According to DFT-r2SCAN, amorphous As26Ge9Te65 (remark: a learned potential made the glass) has a dielectric constant κ (static) of 29.6.
According to r2SCAN+rVV10, amorphous In0.51Zn0.38Hf0.11O1.365 (remark: a learned potential made the glass) has a mass per unit volume of 6.861 g/cm^3, a Young's modulus E of 109 GPa, an avg. CN of cations of 5.17, an average distance between bonded atoms of 2.098 Å and a formation energy of -1.96 eV/atom.
According to r2SCAN+rVV10, amorphous AlBOxNy (Al:B = 75:25, O:N = 61:39) (remark: a learned potential made the glass) has a mass per unit volume of 2.821 g/cm^3, a Young's modulus E of 155 GPa, an avg. CN of cations of 3.93, an average distance between bonded atoms of 1.762 Å and a formation energy of -2.27 eV/atom.
At the DFT-r2SCAN level, amorphous Zn0.45In0.4Ga0.15O1.28 (remark: a learned potential made the glass) shows a dielectric constant κ (static) of 13.7.